First-principles data

TiAu₄ (C2/m, #12), substitutional nickel on the gold site, 1-in-24 replacement by vdW-DF3-opt1 -> electronic density of states near the Fermi level (within about 0.4 eV) 0.588 states/eV per atom
GaN (P4₂/mnm, #136), neutral missing nitrogen atom, Ga-rich environment, 32 atoms per supercell by r2SCAN meta-GGA -> defect formation energy 3.0 eV